Computed values

Sc4Cu3Te8 in No. 44
functional: r²SCAN+rVV10
ρλ along the worst axis: 49.6 ×10⁻¹⁶ Ω m²

Co2YLa2 in No. 15
functional: DFT (r2SCAN)
ρλ along the worst axis: 36.4 ×10⁻¹⁶ Ω m²